Calculated properties

Crystal, Symmetry, Method, Remark, Formation energy from the elements [eV/atom], lab value
cubic Al1 O6 Pb2 Ta1, Fm-3m, PBEsol, -, -2.32, -
clausthalite (PbSe), -, PW91, -, -0.58, "formation enthalpy = -99.5 kJ/mol (298.15 K, recalculated from 473-573 K data, electrochemical cell)"
monoclinic ordered Hf₀.₅Zr₀.₅O₂, P2₁, RPBE, -, -3.48, -
K2TaNbO6, P4/mmm, SevenNet-l3i5 (machine-learned potential), -, -2.55, -
orthorhombic Cd1 Cl1 P1 Sr1, Pmm2, PBE, -, -0.98, -
Li2BiAsO6, R3, MACE-MPA-0 (machine-learned potential), -, -1.52, -
trigonal Al2 C2 Hf1 Ti3, P3m1, r2SCAN, -, -0.80, -
RuNiSi2, P4/mmm, PBE, -, -0.45, -
orthorhombic Ge2 Hf1 S8 Zr1, Immm, MACE-MPA-0 (machine-learned potential), -, -0.70, -
monoclinic ordered W₀.₅Mo₀.₅Pt, Pm, PET-MAD-S 1.6 (machine-learned potential), -, -0.20, -
Ga4AlBSb6, Cm, PBEsol, -, 0.04, -
tetragonal Al1 Nb1 O6 Sr2, P4/mmm, WC, doubtful: it includes the strain energy of another functional's geometry, -3.05, -